| Compound | Symmetry | System | Theory | Static k value |
|---|---|---|---|---|
| scandium sulfide Sc$_{2}$S$_{3}$ | R$\bar{3}$, No. 148 | pressurized to 2 GPa | r2SCAN+D3(BJ) | 17.6 |